Simulation summary

When the reaction O-GaMe2* + Me2NNH2 → O-GaMe(NHNMe2)* + CH4 (co-reactant's ligand exchange; following O-H* + GaMe3 → O-GaMe2* + CH4; the grafted Ga is bonded to one O and one OH of the surface) on α-cristobalite SiO2(101) slab with 4.9 single Si–OH groups per square nanometer of surface (simulation box cross-sectional area: 1.63 nm2) is calculated with HSE06-D3(BJ)//r2SCAN+rVV10 with a ωB97M-V cluster correction (remark: r2SCAN+rVV10 missed its lab check on barriers), the reaction barrier with respect to the adsorbed initial state is 1.46 eV, the ETS relative to the separated reactants is 0.19 eV and the back-reaction barrier from the surface-bound products is 0.97 eV.